DFT results

Calculations on the reaction Ru(tmm)(CO)3 → Ru(tmm)(CO)2* + CO* (Ru(tmm)(CO)3 = tricarbonyl(trimethylenemethane)ruthenium) at a full inhibitor layer of benzenethiol (bound by PhSH → C6H5S* + ½ H2; 5.4 per nm²), less one molecule per cell, on clean copper (111) surface (1.48 nm² cell, gas at 10 Pa) with transition-state theory on r2SCAN+rVV10 (remark: not checked against measurements; a higher saddle may lie on the way; a lower path may exist; the inhibitors move aside, over an unknown barrier; with estimated vibrations) yield a log10 of the attempt frequency for reaction from the adsorbed state in s⁻¹ at 250 °C of 12.6 and a log10 of the rate constant from the adsorbed state in s⁻¹ at 250 °C of -18.9.